{"formula": "H2O* + Cl* → HCl* + OH* step on the (110) surface of W", "xc": "optB88-vdW//rev-vdW-DF2", "remark": "not checked against measurements", "ΔE of reaction with adsorbates at infinite separation [eV]": 1.01}
{"formula": "regular Si-O bond near the interface of SiO2 on the polar faces of GaN", "case": "1.3 Å into the amorphous SiO2 from interface 1, the Ga face, (0001), of GaN against SiO2, total charge 0, reaction: Si-O + H2O → Si-OH + H-O", "xc": "r2SCAN + harmonic transition-state theory", "remark": "one path at one site in one model; an end point may not be fully relaxed; more than one step, with one saddle converged; only H's modes are counted, with one too many at the saddle; no tunnelling; not checked against measurements", "H/D KIE for the forward step at 125 °C": 0.9, "H/D KIE for the forward step at 400 °C": 0.9}
{"formula": "unmodified copper (100)", "case": "ordered monolayer of the carboxylic acid C7H6O2 (R-COOH → RCOO* + ½ H2, R = phenyl), packing density 4.51 molecules/nm², 2 per supercell", "xc": "rev-vdW-DF2", "remark": "not checked against measurements", "reaction energy per molecule relative to the uncoated surface and gas-phase molecules (negative = favorable) [eV]": -1.25, "reaction energy per unit area relative to the uncoated surface and gas-phase molecules (negative = favorable) [eV/nm²]": -5.6, "work function of the bare surface [eV]": 4.81}
{"formula": "amorphous In-Ga-Zn-O (In:Ga:Zn = 2:3:1)", "case": "Ga atom (neighbours O at 1.84, 2.00, 2.03 and 2.10 Å; H at 1.61 Å; nearest metal In at 3.08 Å; 1.61 Å from the defect) at an O vacancy holding one H (charge +1; as H on metal; the missing O was bonded to 1 In and 2 Ga; nearest metals Ga at 1.8 Å, In at 2.2 Å, Ga at 2.9 Å, Ga at 3.4 Å and Ga at 3.6 Å)", "xc": "LAK ΔSCF on r2SCAN geometries", "remark": "not checked against measurements; a learned potential made the glass; includes a lasting rearrangement of the glass; without the cell's charged background, about 0.2 eV higher per unit of positive charge", "ΔBE(Ga 2p) relative to the Ga mean in the defect-free film [eV]": 0.27}
{"formula": "gas-phase dissociative electron attachment e⁻ + HfCl2(NEtMe) → HfCl(NEtMe)⁻ + Cl", "xc": "PBE0-D3(BJ)//ωB97X-D3(BJ)", "remark": "not checked against measurements", "thermodynamic threshold energy at 0 K [eV]": 4.69}
{"formula": "[Co(C2H6O7P2)(H2O)4] (solvent: water)", "case": "octahedral, quartet, ligand bound by 2 phosphoryl O, protonated at alcohol O and phosphoryl O ×2; ligand, in any protonation state: 1-hydroxyethane-1,1-diphosphonate", "xc": "B3LYP-D4/C-PCM with 12 explicit outer waters", "mean cobalt–phosphoryl oxygen bond length [Å]": 2.120, "⟨r(Co–OH2)⟩ [Å]": 2.151, "number of H-bonds donated by the solute to the outer waters": 8, "total number of HBs accepted from the outer solvating waters": 6}
{"formula": "hydroxylated monoclinic HfO2(001), with 7.6 bridging OH per nm²", "case": "Ta atom (in Cl4Ta; bonded to 4 Cl, and to 2 O of the surface) of the adsorbed product of the step O-H* + TaCl5 → O-TaCl4* + HCl, coverage 0.95 per nm²", "xc": "PBEsol ΔSCF on r2SCAN+rVV10 geometries", "remark": "not checked against measurements; the product may have lower forms; less sure for a transition metal in a compound", "Ta 4f7/2 binding energy shift relative to Ta bonded to 5 Cl in gas-phase TaCl5 [eV]": -2.24}
{"formula": "beta-Ga2O3", "case": "(C_O + H_i) complex, charge -1, on the O site with 3 Ga at 1.84 to 1.94 Å, atom: C with 1 H at 1.08 Å and 3 Ga at 1.88 to 1.95 Å, part of the defect", "xc": "HSE06 ΔSCF on r2SCAN geometries", "remark": "such values missed their lab check", "C 1s XPS chemical shift vs. interstitial C (q = +4) [eV]": -11.44}
{"formula": "layered hexagonal (held flat) Al0.83Sc0.17N with Y on 2.08% of the cation sites", "case": "stress-free, one quasi-random Al39Sc8YN48 cell", "xc": "HSE06 on r2SCAN+rVV10 geometries", "remark": "this method missed its lab check", "calculated energy gap (counting any defect levels) [eV]": 3.44}
{"formula": "amorphous-phase InGaZnO4", "case": "Zn atom (bonded to 3 O; to 4 O without the defect; 1.99 Å from the defect) at an O vacancy (charge 0; the missing O was bonded to 2 Ga and 1 Zn; nearest metals Ga at 1.6 Å, Ga at 1.6 Å, Zn at 2.0 Å, Zn at 3.8 Å and In at 3.8 Å)", "xc": "HSE06 on r2SCAN geometries", "remark": "such values missed their lab check; a learned potential made the glass", "QCC C_Q for Zn-67 [MHz]": -38.5}
{"formula": "bare (100) face of TiN", "case": "methoxytrimethylsilane adsorbed, surface cell area 1.16 nm²", "xc": "transition-state theory on r2SCAN+rVV10", "remark": "not checked against measurements", "Arrhenius activation energy of molecular desorption at 250 °C [eV]": 0.93, "log10(A_des / s⁻¹) for molecular desorption at 250 °C": 18.5, "log10(k_des/s⁻¹) for molecular desorption at 150 °C": 7.5, "log10(k_des/s⁻¹) for molecular desorption at 250 °C": 9.6, "log10(k_des/s⁻¹) for molecular desorption at 350 °C": 11.0, "log10(k_des/s⁻¹) for molecular desorption at 450 °C": 12.0}
{"formula": "the aqueous oxidation of the Si-H bond of Si(OSiH3)2(SiH3)-H (a cluster model of silicon's native oxide) by HO2⁻", "case": "3 further explicit waters, etchant at 1 mol/L, multistep oxidation", "xc": "r2SCAN-D4/SMD//B3LYP-D4", "remark": "this method missed its lab check", "ΔG(separated reactants → reactant complex) at 25 °C [kJ/mol]": 26.4, "Gibbs energy of the addition intermediate at 25 °C measured from the isolated reactants [kJ/mol]": -11.5, "G(TS2) − G(separated reactants) for H–O bond making, Si–H and O–O bond breaking and H transfer at 25 °C [kJ/mol]": -1.1, "ΔG of the product complex vs. separated reactants (25 °C) [kJ/mol]": -467.0}
{"formula": "gaseous SiH2(SiMe3)", "case": "name: dihydrido(trimethylsilyl)silicon", "xc": "ωB97M-V without VV10//ωB97X-D3(BJ)", "permanent electric dipole moment [D]": 1.34}
{"formula": "gas-phase DEA reaction SnClBr3 + e⁻ → SnClBr2⁻ + Br", "xc": "ωB97M-V//ωB97X-D3(BJ)", "remark": "not checked against measurements", "thermodynamic threshold energy at 0 K [eV]": -1.13}
{"formula": "gaseous CF3OCF3⁺", "case": "doublet, cation of: bis(trifluoromethyl) ether", "xc": "ωB97X-D3(BJ)", "Hirshfeld charge on each F atom [e]": 0.03, "Hirshfeld charge on each C atom [e]": 0.36, "Hirshfeld charge on O [e]": 0.12, "lowest Hirshfeld spin population among the fluorine atoms": 0.00, "highest F Hirshfeld spin population": 0.04, "per-atom C Hirshfeld spin population": 0.01}
{"formula": "amorphous In-Ga-Zn-O (In:Ga:Zn = 5:1:3)", "case": "O atom (of a hydroxyl; neighbours Zn at 2.02 Å (which has 4 O), In at 2.30 Å (5 O), In at 2.55 Å (6 O); H at 0.975 Å; 0.97 Å from the defect) at interstitial H (charge -1; as a hydroxyl; nearest metals Zn at 2.6 Å, In at 2.6 Å, Zn at 3.0 Å, In at 3.0 Å and In at 3.2 Å)", "xc": "HSE06 ΔSCF on r2SCAN geometries", "remark": "a learned potential made the glass; it may ionize in a larger cell; metals trap two of the electrons, and in HSE06 such forms are almost never as stable as charge +1; includes a lasting rearrangement of the glass; without the cell's charged background, about 0.2 eV higher per unit of positive charge", "ΔBE(O 1s) relative to the O mean in the defect-free film [eV]": 0.59}